ScV2Ga4 (I4/mmm), neutral Sc-on-V antisite, 28-atom cell
functional: r2SCAN
remark: doubtful
mean outward shift of the defect site's first shell of neighbours: 0.065 Å
largest shift of a host atom: 0.077 Å